Simulation summary

## tetragonal Al3MoTi4 (space group No. 123)
r²SCAN+SOC results
electronic density of states near the Fermi level (within about 0.4 eV): 0.773 states/eV per atom

## hexagonal ordered Ge0.5SiSn0.5C (space group No. 186)
DFT-LDA results
electronic density of states near the Fermi level (within about 0.4 eV): 0.144 states/eV per atom

## InTe (space group Fm-3m), Sb substituting for In, 12.5% Sb
GGA-PBEsol results
remark: doubtful: the k-mesh, or the interpolation on it, may be too coarse
electronic density of states near the Fermi level (within about 0.4 eV): 0.452 states/eV per atom

## rhombohedral MgNZr2 (space group No. 160), neutral Mg monovacancy (VMg), 28-atom supercell
r2SCAN meta-GGA results
electronic density of states near the Fermi level (within about 0.4 eV): 0.637 states/eV per atom

## tetragonal InSn3Te4 (space group No. 123), substitutional Ge impurity at the Sn site (GeSn) (site 1 of 2), substitution level 1/12
GGA-PBEsol results
electronic density of states near the Fermi level (within about 0.4 eV): 0.273 states/eV per atom

## tetragonal Cu3GaPd4 (space group No. 139), neutral C at an interstitial site (C(i)), 32-atom supercell
mTASK results
electronic density of states near the Fermi level (within about 0.4 eV): 0.320 states/eV per atom

## tetragonal ordered Mn3Ge0.5Si0.5 (space group No. 123)
GGA-PBEsol results
electronic density of states near the Fermi level (within about 0.4 eV): 1.133 states/eV per atom
near-EF spin polarization: 49.86 %
largest on-site spin moment: 1.760 Bohr magnetons

## orthorhombic C5Ge2Si7 (space group No. 44), substitutional Sn impurity at the Ge site (SnGe), substitution level 1/4
GFN1-xTB (tight binding) results
electronic density of states near the Fermi level (within about 0.4 eV): 0.112 states/eV per atom